First-principles data

Task: estimate the r2SCAN-D4//PBE0-D3(BJ) result for the gas-phase reaction AsH2Cl → AsH + HCl (remark: not checked against measurements; the products need a change of spin).
Answer: ΔH^‡(298 K), single step 215.5 kJ/mol

Q: What does CCSD(T)//PBE0-D3(BJ) give for the gas-phase reaction SiPh(OMe)3 + H2O → Si(OH)(OMe)3 + C6H6 (remark: not checked against measurements; the barrier from the reactants' complex may be much higher)?
A: The one-step activation enthalpy at 298 K relative to the separated reactants is 154.3 kJ/mol.

Q: What does PW6B95-D3(BJ)//ωB97X-D3(BJ) give for the gas-phase reaction Ru(chd)(CO)2 + SiF(OH)(OSiH3)2 → RuH(OSiF(OSiH3)2)(chd)(CO)2 (second reactant: a molecular model of a silanol beside a fluoride; surface modeled: silica; chd: 1,3-cyclohexadiene) (remark: not checked against measurements; part of the path wasn't followed, so the barrier may be higher)?
A: The activation enthalpy at 298 K relative to the separated reactants on the singlet surface is 66.4 kJ/mol.

Task: estimate the PBE0-D3(BJ)//ωB97X-D3(BJ) result for the gas-phase silylation AlH(CH3)2 + SiHCl3 → AlH(SiCl3)(CH3) + CH4 (remark: not checked against measurements).
Answer: activation enthalpy at 298 K relative to the separated reactants on the singlet surface 93.4 kJ/mol

Task: estimate the ωB97M-V//ωB97X-D3(BJ) (ωB97X-V for some structures) result for the gas-phase reaction MoOF4 + Si(OH)3(Si(OH)3) → MoO(Si(OH)3)F3 + SiF(OH)3 (second reactant: a molecular model of an oxygen vacancy, which is an Si-Si bond; surface modeled: silica) (remark: not checked against measurements; another of the model's groups binds in the highest saddle, which may lie too low).
Answer: activation enthalpy at 298 K relative to the separated reactants on the singlet surface 57.6 kJ/mol

Q: What does ωB97M-V//PBE0-D3(BJ) give for the gas-phase reaction MoCpMe(CO)3 + H2 → MoHMe(CO)3 + CpH (remark: not checked against measurements; oxidative addition wasn't searched)?
A: The one-step activation enthalpy at 298 K relative to the separated reactants is 250.6 kJ/mol, the single-step Gibbs energy of the transition state relative to separated reactants at 298 K and 1 bar is 280 kJ/mol, the single-step Gibbs energy of the transition state relative to separated reactants at 500 K and 1 bar is 302 kJ/mol and the single-step Gibbs energy of the transition state relative to separated reactants at 700 K and 1 bar is 325 kJ/mol.

Q: What does PBE0-D3(BJ)//ωB97X-D3(BJ) give for the gas-phase addition reaction of MoO₂I₂ with SiH₄ giving MoH(O)(SiH₃O)I₂ (remark: not checked against measurements)?
A: The activation enthalpy at 298 K relative to the separated reactants on the singlet surface is 71.5 kJ/mol.

Task: estimate the r2SCAN+rVV10//PBE0-D3(BJ) result for the gas-phase reaction HMe-amd → CH3NC(CH3)NCH2 + H2 (HMe-amd: N,N'-dimethylacetamidine) (remark: the same calculation in ωB97M-V missed its lab check on main-group barriers).
Answer: ΔH‡_298 (single step) 289.9 kJ/mol

Q: What does PBE0-D3(BJ) give for the gas-phase reaction HfCp2Cl2 + H2O → HfCpCl2(OH) + CpH (remark: not checked against measurements; the barrier from the reactants' complex may be much higher)?
A: The one-step activation enthalpy at 298 K relative to the separated reactants is 74.1 kJ/mol and the single-step activation entropy from isolated reactants at T = 298 K, p = 1 bar is -146 J/(mol K).

Q: What does ωB97M-V//PBE0-D3(BJ) give for the gas-phase reaction Zn(nPr)Cl → ZnHCl + propene (remark: not checked against measurements)?
A: The ΔH^‡(298 K), single step is 204.7 kJ/mol, the one-step activation free energy at 298 K and 1 bar is 208 kJ/mol, the one-step activation free energy at 500 K and 1 bar is 209 kJ/mol and the one-step activation free energy at 700 K and 1 bar is 209 kJ/mol.

Q: What does ωB97M-V//ωB97X-D3(BJ) give for the gas-phase ligand exchange Rh(acac)(cod) + SiH2Cl2 → Rh(cod)Cl + SiH2ClOC(CH3)(CHC(CH3)(O)) (acac: acetylacetonate, cod: 1,5-cyclooctadiene) (remark: not checked against measurements; the saddle lies below the separated products)?
A: The activation enthalpy at 298 K relative to the separated reactants on the singlet surface is 47.4 kJ/mol.

Q: What does ωB97M(2)//PBE0-D3(BJ) give for the gas-phase reaction Mo(EtCp)(CO)2(NO) + H2 → MoH(CO)2(NO) + EtCpH (remark: not checked against measurements; the saddle lies below the separated products; oxidative addition wasn't searched)?
A: The one-step activation enthalpy at 298 K relative to the separated reactants is 255.7 kJ/mol.

Task: estimate the PW6B95-D3(BJ)//ωB97X-D3(BJ) result for gas-phase abstraction from SiHCl₃ by CF₃ to form SiCl₃ and CHF₃ (remark: the same calculation in ωB97M-V missed its lab check on activation energies).
Answer: activation enthalpy at 298 K relative to the separated reactants on the doublet surface 13.6 kJ/mol

Task: estimate the PBE0-D3(BJ) result for the gas-phase reaction Y(iPr-fmd)3 + NH3 → Y(NH2)(iPr-fmd)2 + HiPr-fmd (iPr-fmd: N,N'-diisopropylformamidinato) (remark: not checked against measurements; the saddle lies below the separated products; the barrier from the reactants' complex may be much higher).
Answer: one-step activation enthalpy at 298 K relative to the separated reactants -3.9 kJ/mol and single-step activation entropy from isolated reactants at T = 298 K, p = 1 bar -148 J/(mol K)

Task: estimate the PBE0-D3(BJ)//ωB97X-D3(BJ) result for the gas-phase reaction RuO4 + HOSiH2OSiH2OH → RuO3(OSiH2OSiH2OH)(OH) (second reactant: a molecular model of a pair of neighbouring silanols; surface modeled: silica) (remark: not checked against measurements; a proton relay through the neighboring OH wasn't searched, and can be far lower).
Answer: activation enthalpy at 298 K relative to the separated reactants on the singlet surface 103.5 kJ/mol

Task: estimate the ωB97M-V//ωB97X-D3(BJ) result for the gas-phase abstraction Cu(iPr-amd) + OH → Cu(CH3CH(CH2)NC(CH3)NCH(CH3)CH3) + H2O (iPr-amd: N,N'-diisopropylacetamidinate) (remark: this method missed its lab check on activation energies).
Answer: activation enthalpy at 298 K relative to the separated reactants on the doublet surface -76.8 kJ/mol